Compound & Symmetry & Case & measured & Theory & Remark & Result \\
\hline
cubic yttrium sesquioxide & - & Li(i) defect, in the lowest form on its migration path & - & DFT (PBEsol) & not checked against measurements & minimum eigenvalue of the elastic dipole tensor P(q = +1), electron chemical potential at the VBM (positive for a defect that expands the host) 2.2 eV; second-largest principal value of the elastic dipole tensor Pij at q = +1 with the Fermi level at the valence band edge (positive sign for expansion) 3.2 eV; largest elastic dipole eigenvalue at charge +1, Fermi energy at the valence-band maximum (positive if the lattice expands) 5.1 eV \\
Cl loss from SiCl2* to give SiCl* and Cl* on the Si-terminated (210) facet of TiSi (axis convention b < c < a) & - & - & - & harmonic transition-state theory on rev-vdW-DF2 & this method missed its lab check on barriers & decadic logarithm of the forward rate coefficient in s⁻¹ at 200 °C 11.4; decadic logarithm of the forward rate coefficient in s⁻¹ at 300 °C 11.7; decadic logarithm of the forward rate coefficient in s⁻¹ at 400 °C 11.8; log10 of the reverse rate constant in s⁻¹ at 300 °C, per site at unit coverages 11.4; log₁₀ of the surface reaction probability per collision from the gas phase at 300 °C 0.0 \\
the aqueous equilibrium [Sb(OH)6]⁻ + HF ⇌ [SbF(OH)5]⁻ + H2O & - & - & - & PBE0-D3(BJ)/SMD//B3LYP-D4 with 12 explicit outer waters & not checked against measurements, and ωB97M-V/SMD's mean absolute error on binding constants is 1.8 log units & log Keq at 25 °C 3.4 \\
isolated system of one neutral phosphorus atom and one neutral bromine atom & - & lowest electronic state found, classical scattering by the repulsive part of the potential, by centre-of-mass energy & - & scalar-relativistic CCSD(T) & not checked against measurements & diffusion cross section at 100 eV 3.77 Å²; diffusion cross section at 300 eV 2.15 Å²; diffusion cross section at 1000 eV 1.05 Å² \\
a-GaZnO (Ga:Zn = 1:5) & - & Zn atom (bonded to 4 O; 3.01 Å from the defect) at interstitial H (charge +1; as a hydroxyl; nearest metals Zn at 2.3 Å, Zn at 2.4 Å, Zn at 2.5 Å, Zn at 2.7 Å and Zn at 3.0 Å) & - & HSE06 on r2SCAN geometries & such values missed their lab check; a learned potential made the glass & C_Q(⁶⁷Zn) 23.4 MHz \\
zinc-blende SiGe & - & V(Ge) defect, an ordered alloy, charge -2, spin 1, about D2d symmetry, nucleus: Si with 3 Ge at 2.43 to 2.50 Å, with the most spin, mean of 4 alike & - & r2SCAN on HSE06 geometries & a lower, rearranged state exists; the state is in doubt; the isotropic part lacks core polarization & isotropic hyperfine constant a(²⁹Si) -227 MHz; anisotropic part b of the silicon-29 hyperfine interaction (where A∥ = a + 2b) -8.90 MHz \\
otherwise H-covered Si0.75Ge0.25(001)-2×1, strained to the lattice of Si (−1.0%) & - & reaction Si2H6(g) → SiH3* + SiH3* (dissociative adsorption) at the two atoms of one dimer (bare Ge and bare Ge), 2.36 nm² cell & - & RPBE//r2SCAN+rVV10 & r2SCAN+rVV10 missed its lab check on barriers; one random arrangement of the alloy & Ea from the adsorbed state 0.65 eV; transition-state energy relative to the separated reactants 0.86 eV; activation energy of the reverse reaction 2.13 eV; energetic span of the reaction path (largest rise from any state to a later one) 0.86 eV \\
a single Mo adatom on Ta(110) with Co in a quarter of its top layer & - & - & - & r2SCAN+rVV10 & this method missed its lab check on metal adatoms; the adatom is metastable, as it's lower once it enters or rearranges the surface; the slab's magnetism may be an artefact; the added element's arrangement is assumed & adsorption energy relative to the free atom (negative = bound) -5.052 eV \\
perovskite BaTiO3 with 2 Ta substituting for Ti and 1 Ba vacancy per 8 formula units & - & lowest arrangement found, stress-free, space group Cm & - & r2SCAN+rVV10 & not checked against measurements & average Ba bond length 2.823 Å; shortest bond distance involving barium 2.720 Å; effective co-ordination number of barium 11.9; maximum Ba displacement from the ideal position 0.12 Å; average Ta bond length 1.995 Å; shortest bond distance involving tantalum 1.934 Å \\
an isolated pair of neutral Y and Rh atoms & - & lowest electronic state found, head-on collision, by centre-of-mass energy & - & scalar-relativistic Hartree-Fock & not checked against measurements & classical turning point at 1 eV 1.923 Å; classical turning point at 3 eV 1.758 Å; classical turning point at 10 eV 1.566 Å; classical turning point at 30 eV 1.367 Å; classical turning point at 100 eV 1.126 Å; classical turning point at 300 eV 0.908 Å \\
Ta at the Σ9 (114)[1-10] symmetric tilt boundary in body-centred cubic Mo & - & substituting for Mo, 1.19 solute atoms per nm² & - & r2SCAN + Landauer transport & this method missed its lab check on pure metals' clean boundaries; may not be converged & RA_doped − RA_clean -0.020 fΩ m²; areal resistance 0.871 fΩ m²; average electron reflection coefficient 51.7 %; G/A (Landauer) 0.5935 ×10¹⁵ S/m² \\
uncovered, distorted (100) face of TaN in its cubic phase & - & O atom (bonded to O, and to Ta of the surface; one of 2 alike) of intact adsorbed O2, coverage 0.65 per nm² & - & r2SCAN ΔSCF on r2SCAN+rVV10 geometries & its lab check passed, but had no case like this; the thin slab distorts; the surface is metastable, as it has a lower form; the slab is probably too thin, so it may be 0.4 eV off; at best metastable, as a reacted form is lower & EB(O 1s) (EF = 0, calibrated to one experimental line) 530.89 eV \\
an interstitial O2 molecule in amorphous In-Ga-Zn oxide (In:Ga:Zn = 2:1:2) & - & charge 0, as a triplet O2 molecule, with O bonded to Zn at 2.45 Å, and O bonded to no metal & - & r2SCAN meta-GGA & a learned potential made the glass & length of the O-O bond 1.215 Å; highest harmonic LVM wavenumber of the defect in a rigid host 1489 1/cm; avg. Bader charge per atom of that O -0.08 e \\
zirconium disilicide(010) slab & Cmcm, no. 63 & outer planes as cut: Zr/Si2/Zr/Si at depths of 0.0/2.1/4.3/5.0 Å, axes: 3.7 × 14.8 × 3.7 Å & ZrSi2 (Cmcm): work function = 3.95 eV & optB88-vdW//rev-vdW-DF2 & not checked against measurements & workfunction 3.81 eV \\
bare Rh(111) & - & surface Rh atom (bonded to 9 Rh, and to C of the adsorbate; 0.1 Å above the adsorbate-free surface's top heavy atom; one of 4 alike) beside the adsorbed product of the step CoCp(CO)2 → Co(C5H5)(CO)* + CO*, coverage 1.01 per nm² & - & RPBE ΔSCF on r2SCAN+rVV10 geometries & its lab check passed, but had no case like this; the product may have lower forms & EB(Rh 3d5/2) (EF = 0, calibrated to one experimental line) 306.91 eV; Rh 3d5/2 core-level shift with respect to the substrate line -0.31 eV \\
beta-carborundum & - & interstitial manganese diffusion, path: the lowest for long-range travel, charge +2 & - & r2SCAN meta-GGA & not checked against measurements & lowest eigenvalue of the saddle-point elastic dipole tensor relative to the orientation-averaged ground state (positive for lattice expansion) -6.7 eV; intermediate principal value of the saddle-point elastic dipole tensor relative to the orientation-averaged ground state (positive = expansive) 9.8 eV; largest principal value of the saddle-point elastic dipole tensor relative to the orientationally averaged ground-state dipole tensor (positive for lattice expansion) 9.8 eV \\
tungsten silicide & I4/mmm, no. 139 & C11b structure, in uniaxial strain normal to (100), lateral lattice held & - & r2SCAN meta-GGA & - & smallest Christoffel matrix eigenvalue ρv² over all directions at 12% tensile strain 104.0 GPa; smallest Christoffel matrix eigenvalue ρv² over all directions at 15% tensile strain 78.9 GPa \\
NMe3 adsorbed on bare monoclinic WO3(001) & - & coverage 0.92 per nm², intact & - & HSE06-D3//r2SCAN+rVV10 & - & binding energy to the surface (negative if bound) -1.16 eV \\
a-InGaZnO4 (cooling rate 270 K/ps) & - & O atom (bonded to 2 In and 2 Zn; 3.03 Å from the defect) at interstitial H (charge -1; as a hydroxyl; nearest metals Ga at 2.5 Å, Ga at 2.6 Å, Zn at 2.6 Å, In at 2.7 Å and Ga at 2.8 Å) & - & LAK on r2SCAN geometries & such values missed their lab check; a learned potential made the glass; it may ionize in a larger cell; metals trap two of the electrons, and in HSE06 such forms are almost never as stable as charge +1; includes a lasting rearrangement of the glass & nuclear quadrupole coupling constant C_Q of ¹⁷O -2.18 MHz \\
Pd solute at the Σ3 (112)[1-10] STGB in fcc Cu & - & one solute atom per 0.63 nm² & - & r2SCAN meta-GGA & this method missed its lab check & segregation energy at the most stable site, relative to a substitutional site in bulk Cu (negative = favorable segregation) -0.14 eV \\
reaction AlH(N(CH3)2)2* → AlH(N(CH3)2)* + N(CH3)2* on Al-terminated θ-CuAl2(001) & - & - & - & rev-vdW-DF2 & this method missed its lab check & transition-state energy relative to the adsorbed reactant 0.54 eV; energy of the activated complex relative to the reactant in the gas phase -2.13 eV \\
the aqueous cleavage of the Si-O bond of Si(OSiH3)2(OH)-OSiH3 (a cluster model of SiO2) by water & - & 3 further explicit waters, in pure water, associative path & - & ωB97M-V/SMD//B3LYP-D4 & this method missed its lab check & Gibbs free energy of the product complex relative to the separated reactants at 25 °C 25.6 kJ/mol \\
MeSH adsorbed on α-quartz SiO2(0001) with 9.7 geminal silanols per nm² & - & coverage 0.70 per nm², intact & - & r2SCAN+rVV10 & - & shortest H-bond distance r(H···S), surface O-H donor 2.14 Å; largest adsorption-induced change in S-H bond length 0.004 Å; largest adsorption-induced change in S-C bond length 0.002 Å; largest adsorption-induced change in C-H bond length 0.001 Å \\
intermediate of the gas-phase reaction Hf(MeCp)2(CH3)2 + HOSiH2OSiH2OH → Hf(OSiH2OSiH2OH)(MeCp)(CH3)2 + MeCpH & - & singlet, whose only reacting bonds are the old H-O and the new Hf-O and the new H-C; path: direct proton transfer from the second OH; second reactant: a molecular model of a pair of neighbouring silanols; surface modeled: silica; MeCpH: 1-methylcyclopentadiene & - & ωB97X-D3(BJ) & - & S − S(separated reactants) at 298 K and 1 bar -190.7 J/(mol K); internuclear distance R(Hf–O) of the additional bond between the two reactant fragments 2.01 Å; Hf–O Mayer BO (additional inter-reactant bond) 0.85; sum of Hirshfeld atomic charges Σq over the fragment from reactant 1 0.19 e \\